DFT results

[HSE06] SnGa2Be2O7 [Cmc2_1]: calculated band gap = 4.1 eV
[HSE06] ZnSi3P2 [I-4m2]: calculated band gap = 0.7 eV
[r²SCAN+rVV10] HfPbS3 [Pnma]: calculated band gap = 1.3 eV
[r2SCAN] Co5Fe4Mn [P4/m]: calculated band gap = 0.0 eV
[r2SCAN] PbTl4Hg3 [Im-3m]: calculated band gap = 0.0 eV
[HSE06] ZnCaNI [Pbca]: calculated band gap = 3.3 eV
[an optimally tuned hybrid with spin-orbit coupling] BeI2 [Ibam]: calculated band gap = 5.5 eV
[r2SCAN] Bi3DyPbSi3O13 [P-3] (remark: 4f levels left out): calculated band gap = 4.1 eV
[HSE06+D3] SrF2 [P63/mmc]: calculated band gap = 6.9 eV
[HSE06] TiGe3O8 [Cmmm]: calculated band gap = 3.5 eV
[HSE06] ordered Ta1.25Nb0.75O3 [R-3]: calculated band gap = 0.8 eV
[HSE06] Sr3PbSeS3 [P4/nmm]: calculated band gap = 1.5 eV
[r2SCAN] Ga3Mo2Ta7 [P4_2/mmc]: calculated band gap = 0.0 eV
[evGW0] AlGePN4 [I2_12_12_1]: calculated band gap = 5.3 eV
[r2SCAN] Zn8N8H16ClF7 [P1]: calculated band gap = 4.0 eV
[HSE06] Li4O3 [P-6m2]: calculated band gap = 4.8 eV